According to LDA, Hf2ZrCo9 in R-3m (remark: doubtful: it includes the strain energy of another functional's geometry) has a heat of formation of -0.38 eV/atom.

According to PET-OMat-S (machine-learned potential), In3GaSb4 in I212121, #24 has a heat of formation of -0.11 eV/atom.

At the r2SCAN+rVV10 level, Si6H12N3OP in R3m shows a heat of formation of -0.33 eV/atom.

According to SevenNet-0 (machine-learned potential), Ba2ScAgO4 in P4/mmm, #123 has a heat of formation of -2.51 eV/atom.

According to GGA-PBEsol, CuScOTe in P4/nmm has a heat of formation of -1.72 eV/atom.

According to r2SCAN+rVV10, TaWIrNi5 in Amm2, #38 has a heat of formation of -0.24 eV/atom.

At the r²SCAN level, Fe2CoNi5 in Pmmm (remark: doubtful: it includes the strain energy of another functional's geometry) shows a heat of formation of -0.12 eV/atom.

At the RPA@r2SCAN level, SrZnSn in P-6m2, #187 shows a heat of formation of -0.55 eV/atom.

According to PET-MAD-S 1.6 (machine-learned potential), Nb2Ga3 in P-1, #2 has a heat of formation of -0.30 eV/atom.

At the PET-OMAD-S (machine-learned potential) level, Ag8Si in I4/mmm, #139 shows a heat of formation of 0.06 eV/atom.

At the mBEEF level, ZnWN2 in P63mc, #186 shows a heat of formation of -0.28 eV/atom.

At the SCAN level, TlSe-type InGaSe2 in I4/mcm, #140 (initialized in the P4/ncc phase) (remark: doubtful: it includes the strain energy of another functional's geometry) shows a heat of formation of -0.57 eV/atom.

At the PET-OMat-S (machine-learned potential) level, Ti2CoRuGe2 in Pmc21, #26 shows a heat of formation of -0.59 eV/atom.

According to GGA-PBEsol, AgCd2AlS4 in Aem2, #39 has a heat of formation of -0.66 eV/atom.

According to GGA-PBEsol, Ti3W in Immm, #71 has a heat of formation of 0.02 eV/atom.

According to AM05, Co3Au7 in C2/m (remark: doubtful: it includes the strain energy of another functional's geometry) has a heat of formation of 0.26 eV/atom.

According to HSE06, LaIrCu in Imma, #74 has a heat of formation of -0.50 eV/atom.

At the rVV10 level, AsOF in P21 shows a heat of formation of -1.71 eV/atom.

According to GGA-PBEsol, YNiAl4Ge2 in R-3m, #166 has a heat of formation of -0.52 eV/atom.

According to r2SCAN+D3(BJ), NbMo2Se4Te2 in P3m1, #156 (remark: doubtful: it includes the strain energy of another functional's geometry) has a heat of formation of -0.62 eV/atom.

According to WC, Nb4Mn4Ni4Al3Ga in P-43m (remark: doubtful: it includes the strain energy of another functional's geometry) has a heat of formation of -0.25 eV/atom.

According to GGA-PBEsol, Hg3Cd2Te5 in R-3m, #166 has a heat of formation of -0.13 eV/atom.

At the HSE06 level, SrMoAsO2 in P4/mmm (remark: doubtful: it includes the strain energy of another functional's geometry) shows a heat of formation of -1.36 eV/atom.

According to r²SCAN, TaNb5Ir2 in P-4m2 has a heat of formation of -0.51 eV/atom.

At the SCAN level, Li2BaNb2O7 in I4/mmm, #139 shows a heat of formation of -2.88 eV/atom.

According to SCAN, V3PdCu in I4mm, #107 (remark: doubtful: it includes the strain energy of another functional's geometry) has a heat of formation of -0.14 eV/atom.

Experiment gives Ag0.5Au0.5 (alloy, Fm-3m) a formation enthalpy of -0.95 kcal/mol (solid solution). According to RPA@r2SCAN, AuAg in R-3m has a heat of formation of -0.04 eV/atom.

According to N12, TaCo3 in R-3m, #166 (remark: doubtful: it includes the strain energy of another functional's geometry) has a heat of formation of -0.28 eV/atom.

According to HSE06, KAgHgS2 in C2/m, #12 has a heat of formation of -0.56 eV/atom.

At the MACE-MPA-0 (machine-learned potential) level, TiSi4C5 in R3m shows a heat of formation of -0.20 eV/atom.

At the rev-vdW-DF2 level, SnAu2SbBi2 in Cm, #8 (remark: doubtful: it includes the strain energy of another functional's geometry) shows a heat of formation of 0.02 eV/atom.

According to AM05, CuAl2-type In2Cu (remark: doubtful: it includes the strain energy of another functional's geometry) has a heat of formation of -0.02 eV/atom.